HSE06 hybrid DFT run on Na3BrI2 in Immm, no. 71, (001) surface plane, thickness t = 13.3 Å finished: calculated smallest direct gap = 4.131 eV
r2SCAN meta-GGA run on thiodithiazyl dichloride, Br on the S site (site 3 of 3) in a sheet, 1 in every 15 substituted finished: a = 5.497 Å, b-axis length = 6.438 Å, distance between the outermost atomic planes = 3.447 Å, mean dopant–nearest-neighbour distance = 1.914 Å, areal strain based on area per atom = 0.435 %
r2SCAN meta-GGA run on alpha-iron, Ta on a lattice site, 1 in every 32 substituted finished: a = 2.872 Å, mean dopant–neighbour distance over the 8 closest atoms = 2.549 Å, volume change per atom = 0.947 %
DFT (PBEsol) run on Cu2ZnSnSeTe3 in Cm, (010) surface, 4.2 Å film finished: calculated band gap = 0.79 eV
rev-vdW-DF2 run on AgBaSbSe3 in P21/m, no. 11, (110) surface plane, thickness t = 11.3 Å finished: ionization potential = 4.45 eV
DFT-LDA run on Mg3Ba in P63/mmc, no. 194 (remark: doubtful: it includes the strain energy of another functional's geometry) finished: formation energy = 0.01 eV/atom
DFT-LDA run on TiSnAg2S4 in Pmn21, no. 31 (remark: doubtful: it includes the strain energy of another functional's geometry) finished: formation energy = -0.59 eV/atom
revTPSS run on Pd3RuSi3Ge in Pm, no. 6 (remark: doubtful: it includes the strain energy of another functional's geometry) finished: energy of mixing ΔE_mix (reference states: RuPd3Ge4 and RuPd3Si4, both in space group Pm) = 14.96 meV/atom
r2SCAN+SOC run on RhIr3 in Pm-3m, no. 221, (111) surface plane, thickness t = 13.2 Å (remark: doubtful: it includes the strain energy of another functional's geometry) finished: specific surface energy = 2.44 J m-2
DFT (PBEsol) run on MnCa2N3 in P-1, no. 2, (001) surface plane, thickness t = 11.5 Å finished: nearest-neighbor distance averaged over all atoms = 1.933 Å, distance between the top and bottom atomic planes of the slab = 10.51 Å, minimum distance between any two atoms = 1.639 Å
optB88-vdW run on RuTaTi4 in C2/m, no. 12, (010) surface plane, thickness t = 8.9 Å (remark: doubtful: it includes the strain energy of another functional's geometry) finished: specific surface energy = 2.23 J m-2
DFT (PBEsol) run on CrB-type strontium monogermanide, (001) surface plane, thickness t = 14.5 Å finished: calculated band gap = 0.00 eV
WC run on Ba3MnSn2O9 in P-3m1, Pb substituting for Sn, 1 in 4 finished: total magnetization of the cell = 6 μB, maximum local spin moment = 2.604 μB
DFT (PBEsol) run on La4N2O in R-3m, no. 166 finished: formation energy = -1.68 eV/atom
r2SCAN meta-GGA run on In2Te in Cmcm, (010) surface, 12.9 Å film finished: nearest-neighbor distance averaged over all atoms = 3.017 Å, distance between the top and bottom atomic planes of the slab = 11.34 Å, minimum distance between any two atoms = 2.939 Å
HSE06 hybrid DFT run on YHOSe in P21/m finished: a = 5.699 Å, b-axis length = 3.999 Å, lattice parameter c = 6.459 Å, density = 4.579 g cm⁻³, nearest-neighbor distance averaged over all atoms = 1.769 Å, β (conventional cell) = 114.3 degrees